Simulation summary

(100) BiTb2O2 surface (I4/mmm), film thickness 5.8 Å | GGA-PBEsol | magnetic moment: 2.42 μB/atom
FeMnCaSi2 (I-4m2) | HISS | magnetic moment: 1.22 μB/atom
PtCo2 (C2/m) | GGA-PBEsol | magnetic moment: 1.27 μB/atom
(0001) CoRu2 surface (P-3m1), film thickness 6.3 Å | LDA | magnetic moment: 0.20 μB/atom
(010) PdMnTe4 surface (C2/m), film thickness 8.0 Å | r²SCAN | magnetic moment: 0.64 μB/atom
V3WO8 (Immm) | WC | magnetic moment: 0.41 μB/atom
MnFe2CoNi2 (P4mm), (110) surface, 3.5 Å film | GGA-PBEsol | magnetic moment: 2.11 μB/atom
Ni2Sc3Mg2, (110) surface slab, around 11 Å in thickness, indices relative to the ordered structure's axes | HSE | magnetic moment: 0.12 μB/atom
FePt3 (I4/mmm), (100) surface, 7.7 Å film | r²SCAN | magnetic moment: 1.09 μB/atom
potassium chromite (P63/mmc) | r2SCAN+rVV10 (remark: not the ground state) | magnetic moment: 0.75 μB/atom
(110) Al3IrFe2 surface (P4/mmm), film thickness 8.2 Å | HSE | magnetic moment: 0.88 μB/atom
(10-11) Mn2SrF6 surface (P-31m), film thickness 3.5 Å | optB88-vdW | magnetic moment: 1.11 μB/atom
UFe2CSi (Cmcm), (100) surface, 7.3 Å film | GGA-PBEsol | magnetic moment: 0.22 μB/atom
(010) Co2Fe5Mn surface (Cmm2), film thickness 7.9 Å | GGA-PBEsol (remark: doubtful) | magnetic moment: 1.88 μB/atom
Ni2Pt2CoMn (P2/m) | r²SCAN | magnetic moment: 1.34 μB/atom
Ir2Pt, (010) film, about 12 Å thick, with Co for the outermost Ir | HSEsol | magnetic moment: 0.68 μB/atom
(110) L21 InAu2Gd surface, film thickness 9.8 Å | HSE | magnetic moment: 1.83 μB/atom
(100) Ni4Co3V surface (I4/mmm), film thickness 3.4 Å | r²SCAN (remark: doubtful) | magnetic moment: 0.77 μB/atom
Mn2Fe2Co (R-3m), (10-11) surface, 8.4 Å film | GGA-PBEsol (remark: doubtful) | magnetic moment: 0.83 μB/atom
PuGe3 (Pm-3m) | HSE (remark: not the ground state) | magnetic moment: 1.29 μB/atom
Cs4IrO4 (C2/m), (010) surface, 10.0 Å film | r²SCAN | magnetic moment: 0.33 μB/atom
FeRuRh8Ni2 (Cm) | MS-PBEl | magnetic moment: 0.56 μB/atom
(0001) BiCo3La3 surface (P63/m), film thickness 8.5 Å | r²SCAN | magnetic moment: 0.12 μB/atom
MnHf3Sc3Te2 (P-62m) | rVV10 | magnetic moment: 0.13 μB/atom
(010) AlCu2Co surface (C2/m), film thickness 6.7 Å | r2SCAN+rVV10 | magnetic moment: 0.39 μB/atom
(111) Fe3As surface (Pm-3m), film thickness 8.3 Å | r2SCAN+rVV10 | magnetic moment: 2.15 μB/atom
cobalt (Fm-3m) | GGA-PBEsol | magnetic moment: 1.61 μB/atom [lab value: saturation moment per atom 1.7 μB (close-packed cubic)]
Ni4Pd2RuFeB4 (Amm2) | r²SCAN | magnetic moment: 0.26 μB/atom
W3MoCr2 (P4/mmm), (101) surface, 5.8 Å film | r2SCAN+rVV10 | magnetic moment: 0.60 μB/atom
(100) TaNiO4 surface (I41md), film thickness 9.8 Å | HISS | magnetic moment: 0.17 μB/atom
(110) AgCoY2 surface (P4/mmm), film thickness 4.7 Å | r²SCAN | magnetic moment: 0.20 μB/atom
MnRe5Cd2Ge4 (Cmmm) | optB86b-vdW (remark: not the ground state) | magnetic moment: 0.26 μB/atom